compound  space group  system  method  result
Ba2InNbO6 (barium indium niobate)  Fm-3m  neutral barium monovacancy (V_Ba), barium chemical potential at its upper limit  DFT (r2SCAN)  formation energy E_f 9.76 eV
ordered Ca3SbAs0.5P0.5  P21/c  erbium substitutional on calcium (Er_Ca), 4e (0.37, 0.05, 0.25), under optimal growth conditions for forming this defect  r2SCAN+rVV10 with HSE06 band edges  formation energy (EF = Eg/2) 0.85 eV